* a-Si₃N₄ surface bearing 4.3 NH₂ groups and 4.3 NH groups per nm², reaction N-H* + Ru(tmm)(CO)3 → N-Ru(CO)3(tmm·H)* (Ru(tmm)(CO)3 = tricarbonyl(trimethylenemethane)ruthenium) at a full inhibitor layer of pivalic acid (bound by tBuCOOH + NH2* → C5H9O2* + NH3; 3.4 per nm²), less one molecule per cell,, 1.16 nm² cell, gas at 10 Pa: transition-state theory on rev-vdW-DF2//r²SCAN+rVV10 (remark: not checked against measurements; from a constrained structure, not a true saddle; its edge-sharing tetrahedra may be unusually reactive; one patch of a glass that a learned potential made; the product can fall back, so it assumes a further step that takes 1 s; the slab has a lower form; with estimated vibrations) log10 of the net rate per site in s⁻¹ at 150 °C, for this reaction in the absence of competing ones -30.3, log10 of the net rate per site in s⁻¹ at 250 °C, for this reaction in the absence of competing ones -27.1, log10 of the net rate per site in s⁻¹ at 350 °C, for this reaction in the absence of competing ones -24.9